First-principles data

crystal	space group	case	method	remark	result
Al5GaN6	-	(10-10) film, about 9 Å thick ({11-20} on the underlying hexagonal axes), with Sc for the outermost Al	PBEsol	-	IP 3.86 eV
MoSi2	-	(001) film, about 8 Å thick	PBEsol	-	unit-cell edge length a 3.194 angstrom; nearest-neighbor distance averaged over all atoms 2.524 angstrom; thickness excluding van der Waals radii 6.269 angstrom
Ge2Si3	Cm	As substituting for Si (site 4 of 6), 1 in 18	r²SCAN	-	ΔE_sub 0.63 eV
chalcopyrite CuGaSe2	I-42d	Al substituting for Ga, 1 in 8	PBE	-	unit-cell edge length a 5.687 angstrom; lattice constant c 11.26 angstrom; mean dopant–neighbour distance over the 4 closest atoms 2.439 angstrom; ΔV_atom/V_atom -0.320 %
HfZr2N3	P21/m, No. 11	neutral Zr antisite on the Hf site (Zr(Hf)), 24 atoms per supercell, pure elements as reference	MACE-MPA-0 (machine-learned potential)	-	formation enthalpy 0.12 eV
ordered In0.4Ga0.4Al0.2P	Cm, No. 8	-	SevenNet-l3i5 (machine-learned potential)	-	mean atomic volume 22.9 Å^3/atom
ordered Ta0.5Nb0.5W	P2/m, No. 10	-	AM05	-	D(E) averaged from about 0.4 eV below to about 0.4 eV above EF 0.681 states/eV per atom
SnSSe	P-3m1	neutral Sn interstitial, 24-atom cell, from the pure elements	PBE+D3	doubtful: it includes the strain energy of another functional's geometry	formation enthalpy 0.74 eV